Calculations on an Al dangling bond (backed by three N) with Zn in place of the Al near the interface of Si3N4 on the polar faces of Al0.25Ga0.75N (0.7 Å into the Al0.25Ga0.75N from interface 1, the metal face, (0001), of Al0.25Ga0.75N against Si3N4) with HSE06 hybrid DFT (remark: one site in one model; this method missed its lab check) yield an isotropic 67Zn hyperfine parameter at the most spin-polarized atom in charge state -1 of 423.7 MHz.